According to r²SCAN+D3(BJ)-ATM+SOC, antifluorite magnesium germanide has a calculated maximum bandgap in the neighbourhood of the Fermi energy of 0.365 eV and a calculated E_LUMO − E_HOMO of 0.365 eV. When Mg2Ge (Fm-3m) is measured, the band gap is 0.57 eV (0 K, indirect). According to DFT-LDA, the (0 0 1) face of chromium antimony trisulfide (Pnma) (12.5 Å film) has a max. atomic spin moment ms of 3.273 μB. At the HSE06 hybrid DFT level, the (0 1 0) face of Cs₂PdS₂ (Immm) (14.7 Å film) shows a calculated min. direct gap of 1.967 eV. At the HSE06 hybrid DFT level, Sb at the Mg position (Sb(Mg)) in double perovskite Ba₂MgMoO₆ (1 in 4) (remark: doubtful: it includes the strain energy of another functional's geometry) shows a substitution energy of 5.22 eV. At the MACE-MPA-0 (machine-learned potential) level, a neutral native Zr interstitial (Zrᵢ) in HfZr₂Pd₄As₄ (P1) (33-atom cell, from the pure elements) shows a formation enthalpy of -2.24 eV. At the r²SCAN+rVV10 level, Se substituting for Te (next to 4 Zn) in HgZn2S2Te (P3m1) (1 in 8) shows a substitution energy of -0.79 eV. According to DFT (PBEsol), SrTeF₆ (C2/m) (remark: doubtful) has a directionally averaged hole effective mass (harmonic mean) of 1.196 m_0. According to DFT-LDA, trivanadium silicide (Fm3̄m) has a mean density of states in a window of roughly ±0.4 eV centred on EF of 1.080 states/eV per atom.